Computed values

| compound | case | theory | Zr-O Wiberg bond order (bond to the leaving group) | intrinsic atomic orbital charge on the central Zr [e] | intrinsic atomic orbital charge on the leaving O [e] | Zr-F Wiberg bond order (forming bond) |
|---|---|---|---|---|---|---|
| the first transition state in the aqueous cleavage of the Zr-O bond of Zr(OH)3-OZr(OH)3 (a cluster model of ZrO2) by HF | 6 further explicit waters, etchant at 1 mol/L, a path on which the metal first binds the new group; at this point: Zr-F forms | ωB97M-V/SMD//B3LYP-D4 | 0.81 | 1.71 | -0.82 | 0.12 |
| first transition state in the aqueous cleavage of the Zr-O bond of Zr(OH)3-OZr(OH)3 (a cluster model of ZrO2) by two HF | 3 further explicit waters, etchant at 1 mol/L, its parts already together, a path on which the metal first binds the new group; at this point: Zr-F forms | ωB97M-V/SMD//B3LYP-D4 | 0.78 | 1.77 | -0.81 | 0.04 |